Calculated properties

Ba₂Pt₂Au₂BiAsSn₂ (Pm) | TPSS (remark: doubtful) | density of states within about 0.2 eV of the Fermi energy 0.324 states/eV per atom